DFT results

Al₃Au₂NiZrSc₂ (Amm2, #38)
functional: HSE06
average DOS within approximately ±0.2 eV of the Fermi level: 0.292 states/eV per atom

Ru₅TaSi₄(110) surface (P4/mmm, #123), 8.2 Å film
functional: r2SCAN+D3(BJ)-ATM+SOC
work function: 4.78 eV

Ir₃Ti₄(101̄0) surface (P6₃/m, #176), 12.9 Å film
functional: optB88-vdW
average DOS within approximately ±0.2 eV of the Fermi level: 0.791 states/eV per atom

Y2CuO4 (Cmce), Lu substituting for Y, 1 in 8
functional: r2SCAN
average DOS within approximately ±0.4 eV of the Fermi level: 0.138 states/eV per atom

Hf2Co4Ga3 (C2/m), (110) surface, 11.1 Å film
functional: HSE06
average DOS within approximately ±0.2 eV of the Fermi level: 0.248 states/eV per atom
spin polarization P close to the Fermi level: 27.57 %
max. atomic spin moment m_s: 1.854 μ_B

AlY₂MgN (P4/mmm, #123), neutral Mg on the Y site (Mg_Y), 40-atom cell
functional: r2SCAN
average DOS within approximately ±0.4 eV of the Fermi level: 0.211 states/eV per atom

Ag₃CrS₄ (I4̄2m, #121), Br on the S site (Br_S), 1 in 16
functional: PBEsol+DMFT
maximum PM-phase persistent d-shell moment: 1.937 μ_B
largest instantaneous d-shell magnetic moment: 2.562 μ_B

FeTa₂K₃O₉ (P3̄m1, #164), neutral Fe on the Ta site (Fe_Ta), 30-atom cell, from the pure elements
functional: PBEsol
remark: doubtful
formation enthalpy: 8.17 eV

AgBSe₂, film with its surfaces parallel to the (110) planes, about 8 Å thick (on the ordered crystal's own axes)
functional: TM
ionisation energy: 5.37 eV

Ir3Pt (P4/mmm), Fe substituting for Pt, 1 in 8
functional: r2SCAN
length of lattice vector a: 2.730 angstrom
unit-cell parameter c: 7.730 angstrom
doped-site bond distance d_avg, averaged over the 12 nearest neighbours: 2.726 angstrom
per-atom volume change ΔV/V_0: -0.531 %

Ir₂O₂F₃(110) surface (C2/c, #15), 8.7 Å film
functional: r2SCAN+D3(BJ)
work function: 5.72 eV

Al₉W₂Ti (Fmmm, #69)
functional: PBEsol
formation energy per atom: -0.24 eV per atom